DFT results

## AgNiSbS3 in P212121, Te on Sb's site
r²SCAN with HSE06 band edges results
transition level above valence band (+1/0): 0.99 eV
transition level below conduction band (+1/0): 0.73 eV
transition level above valence band (0/-1): 1.20 eV
transition level below conduction band (0/-1): 0.53 eV

## NaPbB5O9 in P21/c, Dy on Na's site
HSE06 results
remark: further charges may be stable; 4f levels left out
transition level above valence band (+2/+1): 4.61 eV
transition level below conduction band (+2/+1): 1.34 eV
transition level above valence band (+1/0): 4.81 eV
transition level below conduction band (+1/0): 1.14 eV

## SnTaO$_3$ in C2, N-for-O substitution (N$_\text{O}$), 4c site (0.14, 0.03, 0.33)
HSE06 results
transition level above valence band (+1/0): 0.06 eV
transition level below conduction band (+1/0): 0.00 eV

## ordered Mg$_{0.5}$Hg$_{0.5}$SnP$_2$ in I$\bar{4}$, P vacancy (V$_\text{P}$)
r²SCAN+rVV10 with HSE06 band edges results
remark: further charges may be stable
transition level above valence band (0/-1): 0.84 eV
transition level below conduction band (0/-1): 0.51 eV

## MgInAlTe$_4$ in I$\bar{4}$, Li-for-Mg substitution (Li$_\text{Mg}$)
DD-RSH-CAM results
remark: further charges may be stable
transition level above valence band (0/-1): 0.36 eV
transition level below conduction band (0/-1): 2.16 eV

## SrSnSi$_3$O$_9$ in P$\bar{6}$c2, Si antisite on the Sn site (Si$_\text{Sn}$)
DD-RSH-CAM results
transition level above valence band (+1/0): 2.21 eV
transition level below conduction band (+1/0): 6.09 eV

## ZnRhF$_5$ in C2/c, Rh antisite on the Zn site (Rh$_\text{Zn}$)
HSE06 results
remark: further charges may be stable
transition level above valence band (+1/0): 1.72 eV
transition level below conduction band (+1/0): 1.51 eV

## Cu$_{2}$HgSe$_{2}$SnTe$_{2}$ in C2, no. 5, La atom occupying a Hg lattice site
HSE06 results
transition level above valence band (+1/0): 0.37 eV
transition level below conduction band (+1/0): 0.00 eV

## RbAuBr4 in P21/c, Br vacancy, site 4e at 0.46 0.7 0.33
r²SCAN+rVV10 with HSE06 band edges results
transition level above valence band (+1/0): 0.87 eV
transition level below conduction band (+1/0): 1.56 eV
transition level above valence band (0/-1): 2.02 eV
transition level below conduction band (0/-1): 0.42 eV

## SrCu2O2 in I41/amd, F on O's site
r²SCAN with HSE06 band edges results
transition level above valence band (+1/0): 1.92 eV
transition level below conduction band (+1/0): 1.27 eV
transition level above valence band (0/-1): 2.10 eV
transition level below conduction band (0/-1): 1.09 eV

## cotunnite-type CaH2 in Pnma, Y on Ca's site
r²SCAN with HSE06 band edges results
transition level above valence band (+1/0): 3.79 eV
transition level below conduction band (+1/0): 0.26 eV

## Y$_2$ScInS$_6$ in R3, Zr-for-Sc substitution (Zr$_\text{Sc}$)
r²SCAN with HSE06 band edges results
transition level above valence band (+1/0): 2.51 eV
transition level below conduction band (+1/0): 0.14 eV

## GeSi$_2$O$_6$ in C2/c, F-for-O substitution (F$_\text{O}$), crystallographic site 8f, atomic coordinates (0.11, 0.12, 0.55)
HSE06 results
transition level above valence band (+1/0): 4.06 eV
transition level below conduction band (+1/0): 2.57 eV
transition level above valence band (0/-1): 4.40 eV
transition level below conduction band (0/-1): 2.23 eV

## Ca$_3$In$_2$As$_4$ in Pnnm, native As interstitial (As$_\text{i}$)
r²SCAN+rVV10 with HSE06 band edges results
remark: further charges may be stable
transition level above valence band (+1/-1): 0.33 eV
transition level below conduction band (+1/-1): 0.55 eV

## AgBS$_2$ in R3c, S antisite on the B site (S$_\text{B}$)
HSE06 results
transition level above valence band (+1/0): 1.11 eV
transition level below conduction band (+1/0): 1.93 eV
transition level above valence band (0/-1): 1.28 eV
transition level below conduction band (0/-1): 1.76 eV

## Y5ScN6 in C2/m, interstitial H
HSE06 results
transition level above valence band (+1/0): 1.07 eV
transition level below conduction band (+1/0): 0.00 eV